Computed values

[transition-state theory on ωB97M-V//r2SCAN+rVV10] amorphous Al2O3 with 7.2 OH per nm², reaction O-H* + MoO2Cl2 → O-MoO2Cl* + HCl at a full inhibitor layer of ethanethiol (bound by EtSH + OH* → C2H5S* + H2O; 4.5 per nm²), less one molecule per cell,, 1.11 nm² cell, gas at 10 Pa (remark: not checked against measurements; one patch of a glass that a learned potential made; the slab has a lower form; with estimated vibrations): kB T² d ln k/dT for the reaction from the adsorbed state at 400 °C = 0.72 eV, base-10 logarithm of the unimolecular rate constant from the adsorbed state in s⁻¹ at 400 °C = 7.9, log10 of the back-reaction rate constant in s⁻¹ at 400 °C = 10.2, log10 of the reactive uptake coefficient at 400 °C = -1.7
[PBE0-D3(BJ)/SMD//B3LYP-D4 with no outer waters] aqueous equilibrium [WO4]²⁻ + C2H4O2 + H2O ⇌ [WO2(C2H3O2)(OH)3]²⁻, ligand, in any protonation state: acetate (remark: not checked against measurements, and ωB97M-V/SMD's mean absolute error on binding constants is 8.1 log units): logarithm of the equilibrium constant (log_10 K) at 25 °C = -4.1